When CsCdNpI6 in C2 is calculated with r2SCAN+U, the cesium electric field gradient (V_zz) is -3.29 ×10²¹ V/m², the EFG asymmetry parameter η at the Cs site is 0.10, the magnitude of C_Q(Cs) is 0.273 MHz, the highest NQR transition frequency for Cs is 0.058 MHz, the cadmium electric field gradient (V_zz) is -0.70 ×10²¹ V/m² and the EFG asymmetry parameter η at the Cd site is 0.17.
We ran r2SCAN on La3N2Se in P-3m1 and found that its single-crystal elastic constant C11 is 169 GPa, its single-crystal elastic constant C12 is 71.8 GPa, its single-crystal elastic constant C13 is 70.5 GPa, its single-crystal elastic constant C33 is 181 GPa, its single-crystal elastic constant C44 is 62.6 GPa and its single-crystal elastic constant C14 is 8.7 GPa.
We ran HSE06 on Cu1 F4 Zn1 in I-4, #82 and found that its computed energy gap is 5.36 eV.
When Ni9Sb2As in P4/mmm is calculated with r2SCAN, the average QTAIM charge of Ni is -0.05 e, the average QTAIM charge of Sb is 0.31 e and the average QTAIM charge of As is -0.20 e.
When C5H6N3NaO7 in P21/m, #11 is calculated with r2SCAN+rVV10, the m_e* is 3.30 mₑ.
We ran r2SCAN on Ge4 La1 Ni2 Y1 in Amm2, #38 and found that its single-crystal elastic constant C11 is 165 GPa, its single-crystal elastic constant C12 is 64.0 GPa, its single-crystal elastic constant C13 is 91.8 GPa, its single-crystal elastic constant C22 is 151 GPa, its single-crystal elastic constant C23 is 74.2 GPa and its single-crystal elastic constant C33 is 175 GPa.
We ran r2SCAN on Y2Mn3Al in R-3m and found that its ρλ product along the least favorable axis is 38.1 ×10⁻¹⁶ Ω m².
We ran r2SCAN on Ni6 S2 Si1 in I4mm, #107 and found that its total magnetic moment per atom is 0.00 μ_B/atom.